We ran r2SCAN+U on ZnTiW(PO4)3 (R3c) and found that its magnitude of the Ti quadrupole coupling constant is 2.15 MHz, its position of the highest-frequency peak in the titanium NQR spectrum is 0.461 MHz, its electric field gradient (EFG) Vzz at tungsten nuclei is 5.21 ×10²¹ V/m², its η of the EFG at W is 0.00, its electric field gradient (EFG) Vzz at phosphorus nuclei is -1.97 ×10²¹ V/m² and its η of the EFG at P is 0.98. When Sc2ZrGa (P4/mmm) is calculated with r2SCAN, the magnitude of the Zr quadrupole coupling constant is 17.8 MHz, the position of the highest-frequency peak in the zirconium NQR spectrum is 5.34 MHz, the electric field gradient (EFG) Vzz at gallium nuclei is -3.70 ×10²¹ V/m², the η of the EFG at Ga is 0.00, the magnitude of the Ga quadrupole coupling constant is 15.3 MHz and the position of the highest-frequency peak in the gallium NQR spectrum is 7.65 MHz. When SrPtIn (Pnma) is calculated with r2SCAN, the magnitude of the In quadrupole coupling constant is 137 MHz and the position of the highest-frequency peak in the indium NQR spectrum is 22.8 MHz. When CrGeVO6 (P4_2nm) is calculated with r2SCAN+U, the magnitude of the Ge quadrupole coupling constant is 24.5 MHz, the position of the highest-frequency peak in the germanium NQR spectrum is 4.03 MHz, the electric field gradient (EFG) Vzz at vanadium nuclei is 1.48 ×10²¹ V/m², the η of the EFG at V is 0.86, the magnitude of the V quadrupole coupling constant is 1.86 MHz and the position of the highest-frequency peak in the vanadium NQR spectrum is 0.366 MHz. We ran r2SCAN on NiPd4AlAs (P4/mmm) and found that its magnitude of the Al quadrupole coupling constant is 2.48 MHz, its position of the highest-frequency peak in the aluminum NQR spectrum is 0.743 MHz, its electric field gradient (EFG) Vzz at arsenic nuclei is 0.15 ×10²¹ V/m², its η of the EFG at As is 0.00, its magnitude of the As quadrupole coupling constant is 1.14 MHz and its position of the highest-frequency peak in the arsenic NQR spectrum is 0.571 MHz. We ran r2SCAN on Na2Al2O(BO3)2 (P-31c) and found that its magnitude of the B quadrupole coupling constant is 2.62 MHz and its position of the highest-frequency peak in the boron NQR spectrum is 1.31 MHz. When ScNiRhPt (Pmmm) is calculated with r2SCAN, the magnitude of the Ni quadrupole coupling constant is 5.19 MHz, the position of the highest-frequency peak in the nickel NQR spectrum is 2.90 MHz, the electric field gradient (EFG) Vzz at rhodium nuclei is -6.43 ×10²¹ V/m² and the η of the EFG at Rh is 0.44. When Sc3RuAl3Sn2 (P-62m) is calculated with r2SCAN, the magnitude of the Ru quadrupole coupling constant is 5.79 MHz, the position of the highest-frequency peak in the ruthenium NQR spectrum is 1.74 MHz, the electric field gradient (EFG) Vzz at aluminum nuclei is -3.27 ×10²¹ V/m², the η of the EFG at Al is 0.23, the magnitude of the Al quadrupole coupling constant is 11.6 MHz and the position of the highest-frequency peak in the aluminum NQR spectrum is 3.45 MHz. When CaGa2Sb2 (P6_3/mmc) is calculated with r2SCAN+rVV10, the magnitude of the Ga quadrupole coupling constant is 21.8 MHz, the position of the highest-frequency peak in the gallium NQR spectrum is 10.9 MHz, the electric field gradient (EFG) Vzz at antimony nuclei is -10.3 ×10²¹ V/m², the η of the EFG at Sb is 0.00, the magnitude of the Sb quadrupole coupling constant is 136 MHz and the position of the highest-frequency peak in the antimony NQR spectrum is 40.7 MHz. We ran r2SCAN+U on MgZnV2O6 (Cm) and found that its magnitude of the Zn quadrupole coupling constant is 28.1 MHz and its position of the highest-frequency peak in the zinc NQR spectrum is 8.01 MHz. When HfMn4Al8 (I4/mmm) is calculated with r2SCAN, the magnitude of the Mn quadrupole coupling constant is 47.8 MHz and the position of the highest-frequency peak in the manganese NQR spectrum is 14.3 MHz. When LaGaSe2 (Pm) is calculated with r2SCAN+rVV10, the magnitude of the Ga quadrupole coupling constant is 38.1 MHz and the position of the highest-frequency peak in the gallium NQR spectrum is 19.2 MHz.